DFT results

Within PET-OMat-S+D3(BJ) (machine-learned potential), a neutral S vacancy (next to 1 Cu, 1 Ga and 2 Mn) in Cu1 Ga1 Mn1 S3 (P1, #1) (36-atom host supercell, chemical potentials taken from the elemental phases) is found to have a formation energy E_f of 2.99 eV.
Within PBEsol, a neutral La vacancy in Cu2 Ga1 La2 (C2/m, #12) (35-atom host supercell, chemical potentials taken from the elemental phases) (remark: doubtful: it relaxed to a cell whose proportions differ from the given one's by over 8%) is found to have a formation energy E_f of 1.66 eV.
Within HSE06, a neutral In-on-Sb antisite (site 1 of 2) in ordered InP0.5Sb0.5 (P1, #1) (32-atom host supercell, chemical potentials taken from the elemental phases) (remark: doubtful: it includes the strain energy of another functional's geometry) is found to have a formation energy E_f of 1.79 eV.
Within PBEsol, neutral O in an interstitial position in Ir1 N3 Sr3 (P63/m, #176) (28-atom host supercell, chemical potentials taken from the elemental phases) is found to have a formation energy E_f of -4.24 eV.
Within LDA, a neutral In vacancy in beta-InSe (supercell size: 32 atoms, chemical potential limit: Se-rich) (remark: doubtful: it includes the strain energy of another functional's geometry) is found to have a formation energy E_f of 1.54 eV.
Within r2SCAN, a neutral Rh-on-Hf antisite in Hf1 P1 Rh1 (P31m, #157) (27-atom host supercell, chemical potentials taken from the elemental phases) is found to have a formation energy E_f of 2.35 eV.
A neutral Cl vacancy (3-fold site) in Y2NCl3 (Pbcn) (24-atom cell, from the pure elements) was studied in r2SCAN, where its formation energy E_f equals 4.60 eV.
Within HSE06, a neutral Mn vacancy in Mn1 Ta1 V1 (Imma, #74) (36-atom host supercell, chemical potentials taken from the elemental phases) (remark: doubtful: it includes the strain energy of another functional's geometry) is found to have a formation energy E_f of 1.76 eV.
Within vdW-DF-cx, a neutral O vacancy (next to 2 Ti) in Ba3 O9 Pb1 Ti2 (P-3m1, #164) (30-atom host supercell, chemical potentials taken from the elemental phases) (remark: doubtful: it includes the strain energy of another functional's geometry) is found to have a formation energy E_f of 1.82 eV.
Within HSE06+D3(BJ), neutral interstitial S in ordered PtS0.5Se0.75Te0.75 (P1, #1) (24-atom host supercell, chemical potentials taken from the elemental phases) (remark: doubtful: it includes the strain energy of another functional's geometry) is found to have a formation energy E_f of 0.58 eV.
Within r2SCAN, a neutral O vacancy (site 5 of 6) in LiZnBO3 (P-1) (48-atom cell, from the pure elements) is found to have a formation energy E_f of 5.62 eV.
Within MACE-MPA-0 (machine-learned potential), a neutral K vacancy (12-fold site) in C1 K2 O3 (P21/c, #14) (24-atom host supercell, chemical potentials taken from the elemental phases) (remark: doubtful: it relaxed to a cell whose proportions differ from the given one's by over 8%) is found to have a formation energy E_f of 2.77 eV.
A neutral Hf vacancy (next to 2 C and 1 N) in C3 Hf8 N2 (C2/m, #12) (26-atom host supercell, chemical potentials taken from the elemental phases) was studied in optB88-vdW (remark: doubtful: it includes the strain energy of another functional's geometry), where its formation energy E_f equals 3.73 eV.
A neutral Ti vacancy (7-fold site) in Ni2 Sn1 Ti2 (P42/mnm, #136) (40-atom host supercell, chemical potentials taken from the elemental phases) was studied in optPBE-vdW (remark: doubtful: it includes the strain energy of another functional's geometry), where its formation energy E_f equals 2.60 eV.
A neutral In-on-Sr antisite (13-fold site) in Sr6AgIn (C2/m) (32-atom cell, from the pure elements) was studied in r2SCAN, where its formation energy E_f equals 0.31 eV.
A neutral C vacancy in ZrTiCSe (P63mc) (32-atom cell, from the pure elements) was studied in PBEsol, where its formation energy E_f equals 2.98 eV.
Within PET-MAD-S 1.6 (machine-learned potential), a neutral C vacancy in C1 N2 Ti3 (P4/nmm, #129) (48-atom host supercell, chemical potentials taken from the elemental phases) is found to have a formation energy E_f of 1.08 eV.
A neutral Sn vacancy (4-fold site) in Au1 Sn3 Sr2 Zn4 (P-4m2, #115) (30-atom host supercell, chemical potentials taken from the elemental phases) was studied in PBEsol, where its formation energy E_f equals 1.20 eV.
A neutral Co-on-Zr antisite (14-fold site) in Zr6CoSn2 (P-62m) (27-atom cell, from the pure elements) was studied in r2SCAN, where its formation energy E_f equals 1.36 eV.
A neutral Ta vacancy in TaNb3C2N2 (P-6m2) (32-atom cell, from the pure elements) was studied in HSE06 (remark: doubtful: it includes the strain energy of another functional's geometry), where its formation energy E_f equals 4.82 eV.
A neutral Sc-on-Au antisite in Ag1 Au1 Pd1 Sc1 (I-4m2, #119) (32-atom host supercell, chemical potentials taken from the elemental phases) was studied in r2SCAN, where its formation energy E_f equals 0.76 eV.
Within r2SCAN, a neutral Sn vacancy in Li1 Rh1 Sn1 Zr1 (F-43m, #216) (32-atom host supercell, chemical potentials taken from the elemental phases) is found to have a formation energy E_f of 4.90 eV.
A neutral Cu vacancy in Cu1 Ti3 (Pm-3n, #223) (supercell size: 32 atoms, chemical potential limit: Ti-rich) was studied in SOGGA (remark: doubtful: it includes the strain energy of another functional's geometry), where its formation energy E_f equals 2.67 eV.
Within PET-OMat-S (machine-learned potential), a neutral Ga vacancy (8-fold site) in Co4 Fe1 Ga3 (R-3m, #166) (32-atom host supercell, chemical potentials taken from the elemental phases) is found to have a formation energy E_f of 2.05 eV.
Within r2SCAN+SOC, a neutral Sb vacancy in a sheet of SiSbSe3 (30-atom cell, from the pure elements) (remark: doubtful: it includes the strain energy of another functional's geometry) is found to have a formation energy E_f of 1.72 eV.
Within r2SCAN+SOC, a neutral Nb vacancy in Nb3 Ru1 (Pm-3n, #223) (supercell size: 32 atoms, chemical potential limit: Ru-rich) (remark: doubtful: it includes the strain energy of another functional's geometry) is found to have a formation energy E_f of 3.09 eV.
A neutral P vacancy in LiMnPO4 (Cmcm) (28-atom cell, from the pure elements) was studied in r2SCAN+rVV10 (remark: not the ground state), where its formation energy E_f equals 8.64 eV.
Within AM05, a neutral Al vacancy (next to 4 Al, 6 Co and 4 Cu) in Co3CuAl2 (P4mm) (24-atom cell, from the pure elements) (remark: doubtful: it includes the strain energy of another functional's geometry) is found to have a formation energy E_f of 2.56 eV.
Within MACE-MPA-0 (machine-learned potential), a neutral As vacancy in As1 Mo1 P1 (C2/m, #12) (36-atom host supercell, chemical potentials taken from the elemental phases) is found to have a formation energy E_f of 1.81 eV.
Within MS0, a neutral S vacancy (next to 2 Cd and 3 Pb) in Cd1 Pb3 S4 (Imm2, #44) (24-atom host supercell, chemical potentials taken from the elemental phases) (remark: doubtful: it includes the strain energy of another functional's geometry) is found to have a formation energy E_f of 2.01 eV.
A neutral In vacancy (8-fold site) in In4 Sc1 Y3 (P4/mmm, #123) (32-atom host supercell, chemical potentials taken from the elemental phases) was studied in MACE-MPA-0 (machine-learned potential), where its formation energy E_f equals 1.51 eV.
Within PBEsol, a neutral Ru-on-Hf antisite in Hf1 Ni1 Ru1 Si2 (I-4m2, #119) (25-atom host supercell, chemical potentials taken from the elemental phases) is found to have a formation energy E_f of 3.08 eV.